DFT (r2SCAN) predicts that orthorhombic Sn₂Zn₂La in Cmcm has an absorption of a small sphere in water (400 to 700 nm) of 13 μm²/μm³ and an absorption of a small sphere in water (700 to 1350 nm) of 3.8 μm²/μm³.